Calculated properties

3-hexyne adsorbed on amorphous SiO2 with 4.1 Si-CH3 per nm², coverage 0.69 per nm², intact / r2SCAN+rVV10 (remark: one small patch, and a learned potential made the glass; at best metastable, as a reacted form is lower in r2SCAN+rVV10) / distortion energy of the surface on adsorption 0.01 eV / adsorbate deformation energy 0.00 eV / adsorbate-slab interaction energy, excluding deformation energies -0.67 eV / Ec^nl contribution to E_ads -0.41 eV